Calculated properties

| formula | symmetry | system | method | theoretical minimum direct band gap [eV] |
|---|---|---|---|---|
| Sc₅InAlN₇ | No. 8 | -1.6% equibiaxial strain in (001) | revTPSS | 1.017 |